r²SCAN+rVV10 predicts that monoclinic (P21/c) Hf0.5Zr0.5O2 with Ti on 12.5% of the cation sites (clamped to the polar phase's (111) plane at 0% biaxial strain, in its own lowest orientation, one quasi-random Hf14Zr14Ti4O64 cell) (remark: not checked against measurements; the monoclinic phase is strongly distorted) has a computed band-gap energy (counting any defect levels) of 3.5 eV. DFT-r2SCAN predicts that cleavage on the (110) plane of AlAs in F-43m (cut between atomic planes 2.01 Å apart, with Al and As outermost on both sides) has a normal traction T<sub>n</sub> at rigid opening δ = 0.15 Å of 8.40 GPa, a normal traction T<sub>n</sub> at rigid opening δ = 0.3 Å of 13.6 GPa, a normal traction T<sub>n</sub> at rigid opening δ = 0.45 Å of 16.3 GPa, a normal traction T<sub>n</sub> at rigid opening δ = 0.6 Å of 17.4 GPa, a normal traction T<sub>n</sub> at rigid opening δ = 0.66 Å of 17.5 GPa and a normal traction T<sub>n</sub> at rigid opening δ = 0.8 Å of 17.1 GPa. PBEsol (partly with r²SCAN force constants) + T-matrix and Boltzmann transport gives Cu on Mg's site in MgO in Fm-3m (charge -1, no free-carrier scattering) (remark: the same calculation in r2SCAN missed its lab check on dopants that give free carriers; the defect's scattering is probably a little low) a critical defect concentration for a 10% drop in κ<sub>L</sub> at 300 K of 3.7e+19 per cm³ and a critical defect concentration for a 50% drop in κ<sub>L</sub> at 300 K of 5.7e+20 per cm³. DFT-HSE06 predicts that Mo_Te point defect in suspended monolayer 2H-MoTe<sub>2</sub> (remark: such values missed their lab check) has a charge-state transition level (2+/+) referenced to the VBM of -0.38 eV, a charge-state transition level (2+/+) under the CBM of 1.95 eV, a (+2/+1) charge transition level relative to the vacuum level of -5.60 eV, a charge-state transition level (+/0) referenced to the VBM of 0.29 eV, a charge-state transition level (+/0) under the CBM of 1.28 eV and a (+1/0) charge transition level relative to the vacuum level of -4.93 eV. optB88-vdW//rev-vdW-DF2 gives an adlayer of atomic Si on Si-terminated TaSi2(10-12) (1.53 nm² cell) (remark: not checked against measurements; lies above a mixture of thinner and denser layers in rev-vdW-DF2) an average formation energy per adsorbate at a coverage of 2.0 nm⁻², relative to gas-phase SiH<sub>4</sub> and H<sub>2</sub> of -0.21 eV. LAK on r²SCAN geometries gives a Zn atom (neighbours O at 1.87, 1.91 and 2.00 Å; H at 1.63 Å; nearest metal Zn at 2.85 Å; 1.63 Å from the defect) at interstitial H (charge 0; as H on metal; nearest metals Zn at 1.6 Å, Zn at 1.9 Å, In at 2.4 Å, Zn at 3.1 Å and Zn at 3.2 Å) in a-In-Zn-O (cation ratio In:Zn = 1:1) (remark: a learned potential made the glass; the structure isn't a minimum in HSE06; this form is never the stable one in HSE06) an atomic s spin population ρ<sub>s</sub> in the PAW sphere of -0.007 electrons, a p-projected spin density integrated over the atomic PAW sphere of 0.021 electrons and a d component of the site-projected spin magnetisation (PAW sphere) of 0.071 electrons. optB88-vdW//rev-vdW-DF2 gives the elementary step H<sub>2</sub>* → 2H* on Mo(110) with a F precoverage of 7.1 × 10¹⁴ atoms/cm² (simulation cell of 1.12 nm² in the surface plane) (remark: the same calculation in rev-vdW-DF2 missed its lab check on clean surfaces' barriers; the saddle has no imaginary mode on a rigid slab; the saddle is mainly another motion than the bond's breaking) a reverse activation barrier from the separately adsorbed products of 0.83 eV, an energy of the activated complex relative to the reactant in the gas phase of 0.04 eV and a transition-state destabilization relative to the clean surface, both energies referenced to the gas (positive = less stable) of 0.30 eV. r²SCAN+rVV10 predicts that a surface Ge atom (bonded to 4 Ge, and to Hf of the adsorbate; 1.7 Å below the adsorbate-free surface's top heavy atom) beside the adsorbed product of the step HfCl4 → HfCl3* + Cl* on pristine p(2×2)-reconstructed Ge(100) with buckled dimers (adsorbed at an areal density of 0.78/nm²) (remark: the product may have lower forms) has a minimum Ge–Ge bond length of 2.48 Å, a largest bond length d(Ge–Ge) of 2.56 Å and a Ge–Hf bond length to the adsorbate of 3.02 Å. HSE06-D3(BJ)//r²SCAN+rVV10 predicts that the reaction Ni(SCH3)* + Cl* → Ni vacancy + NiCl(SCH3)(g) at a top Ni atom (originally bonded to 5 Cl) on NiCl<sub>2</sub>(10-14) (lateral cell area of 1.44 nm²) (remark: not checked against measurements) has a desorption energy of the etching product of 3.70 eV. RPBE ΔSCF on r²SCAN+rVV10 geometries gives a surface Ir atom (bonded to 9 Ir, and to C of the adsorbate; 1.1 Å below the adsorbate-free surface's top heavy atom) beside intact adsorbed RuCp2 on Ir(111) slab with a p(2×2) array of O adatoms in threefold fcc positions (¼ monolayer) (adsorbed at an areal density of 0.98/nm²) (remark: its lab check passed, but had no case like this; partly dissociated, with a bond stretched by over 18%) an Ir 4f7/2 core-level binding energy relative to E<sub>F</sub> (calibrated against one experimental peak) of 60.49 eV and a ΔE<sub>B</sub>(Ir 4f7/2) relative to the substrate line of -0.32 eV. rev-vdW-DF2 gives an ordered monolayer of the phosphonic acid C8H19O3P (R-PO(OH)2 → RPO3* + H2, R = octyl) on pristine Au(111) (2-molecule cell, 3.92 molecules/nm²) (remark: this kind of calculation missed its lab check; such changes were mostly too negative; without the herringbone reconstruction) a work function difference (coated minus uncoated) of 0.02 eV. RPBE predicts that NO adsorbed on Ru(0001), with a full layer of H in fcc hollows (coverage 0.99 per nm², intact) (remark: not checked against measurements; a bond of the surface opens) has an adsorbate binding energy E<sub>b</sub> (more negative = stronger binding) of -0.79 eV. HISS gives a Si dangling bond (backed by three Si, a centre of the Pb family) near the interface of Si2N2O on Si(001) (0.8 Å into the Si from interface 1, total charge +1, reaction: among the atoms of Si-H + H in a bond of the channel, a step that breaks Si-H and forms Si-Si and H-H) (remark: one path at one site in one model; a more direct path may be much lower; the H2 is bound to the site; the same calculation in HSE06 missed its lab check) an energy barrier from the initial state to the transition state of 1.31 eV and a reverse reaction barrier of 0.62 eV. r²SCAN ΔSCF on r²SCAN+rVV10 geometries predicts that a surface Al atom (bonded to 4 O and F, and to N of the adsorbate; 1.7 Å below the adsorbate-free surface's top heavy atom) beside intact adsorbed aniline on Al<sub>2</sub>O<sub>3</sub> (amorphous, 7.2 surface F per nm²) (adsorbed at an areal density of 0.90/nm²) (remark: its lab check passed, but had no case like this; one small patch, and a learned potential made the glass; the surface is metastable, as it has a lower form; its calibration, in a metal, may not carry over; a bond of the surface opens) has an Al 2p3/2 core-electron binding energy (CEBE) from the adsorbate-free substrate's vacuum level on a scale anchored to one measured line of 81.52 eV. r²SCAN with HSE06 band edges + a hydrogenic model with r²SCAN's band mass gives substitutional Si on the Al site (Si<sub>Al</sub>) in monoclinic Al<sub>7</sub>InN<sub>8</sub> in #8 (alloy with ordered site occupancy, 4b crystallographic site with 4 adjacent nitrogen atoms, 1.89 Å away on average) (remark: the host's gap may be too narrow; this method missed its lab check) a charge-state transition level (+/0) referenced to the VBM of 4.48 eV and a charge-state transition level (+/0) under the CBM of 0.05 eV. LAK + defect scattering theory gives a substitutional Ir impurity (Ir<sub>Ag</sub>) in cubic Ag (metallic silver) in #225 (remark: spin-orbit coupling would change it) a specific residual resistivity (dilute limit) of 3.86 μΩ cm per at.%. PBE0-D3(BJ)//ωB97X-D3(BJ) predicts that the gas-phase ligand exchange Ir(MeCp)(chd) + AlH3 → IrH(chd) + AlH2(MeCp) (chd: 1,3-cyclohexadiene) (remark: not checked against measurements) has a reaction enthalpy ΔH<sub>r</sub> (298 K) of 152.8 kJ mol⁻¹. r²SCAN+rVV10 predicts that initially clean monoclinic ZrO<sub>2</sub>(-111) with 0.8 × 10¹⁴ O atoms per cm² replaced, each by 2 Cl atoms (lateral cell area of 1.33 nm²) has an E<sub>v</sub> of the slab relative to E<sub>vac</sub> of -7.20 eV and a conduction band edge position of the slab vs. vacuum of -3.13 eV. HISS predicts that interstitial W in wurtzite GaN in P63mc (net spin 2 μB at charge +2 and 1 μB at charge +1, in a metastable form at charge +1) (remark: such values missed their lab check) has a vertical luminescence energy for conduction-band electron capture, initial defect charge +2 of 0.12 eV, a vertical electron photoionization energy of the defect in charge state +1 of 1.37 eV, a vertical PL energy, valence band hole captured by the defect at q = +1 of 2.68 eV and a vertical photoionization energy for hole emission from charge state +2 of 3.94 eV. ωB97M-V//ωB97X-D3(BJ) predicts that gas-phase cleavage of the parent ion BBr<sub>3</sub>⁺ into the fragment ion BBr<sub>2</sub>⁺ and atomic Br (remark: not checked against measurements) has a reaction energy for dissociation at 0 K of 0.89 eV. DFT-r2SCAN predicts that Ce-substituted Pca2₁ Hf<sub>0.5</sub>Zr<sub>0.5</sub>O<sub>2</sub>, 6.25% of cation sites ((001) film, -1% biaxial strain, one Hf<sub>15</sub>Zr<sub>15</sub>Ce<sub>2</sub>O<sub>64</sub> SQS) (remark: not checked against measurements) has a mean static relative permittivity at constant strain of 23.9, an out-of-plane static relative permittivity of the film, strain-clamped of 25.6, a mean electronic dielectric constant of 5.02, a static k value along the long a-axis at fixed strain of 20.8, a low-frequency dielectric constant along [010], clamped cell of 25.3 and a static dielectric constant along the polar c axis at fixed strain of 25.6. DFT-HSE06 gives Zr on Mo's site in 2H-MoSe2 in P63/mmc a zero-phonon line for hole capture in charge state -2 of 0.71 eV, a relaxation energy E<sub>rel</sub> (hole capture, initial charge -2) of 0.04 eV, a luminescence band maximum for radiative capture of a hole by the defect with charge -2 of 0.67 eV and a PL FWHM (300 K, hole capture, initial charge -2) of 0.11 eV. ωB97X-D3(BJ) predicts that gaseous TeHF⁺ (doublet, cation of: fluorohydridotellurium) has a harmonic vibrational wavenumber (mode 1 of 3, in increasing order) of 725 cm⁻¹, a harmonic vibrational wavenumber (mode 2 of 3, in increasing order) of 754 cm⁻¹ and a harmonic vibrational wavenumber (mode 3 of 3, in increasing order) of 2172 cm⁻¹. rev-vdW-DF2//r²SCAN+rVV10 gives the reaction HfCp(NMe2)3 → Hf(C5H5)(NMe2)2* + NMe2* (dissociative adsorption) on unpassivated monoclinic HfO<sub>2</sub>(-111) surface (1.31 nm² slab cell) (remark: not checked against measurements; a more strongly bound state lies off this path) a pre-reaction adsorption energy, negative when bound of -2.18 eV.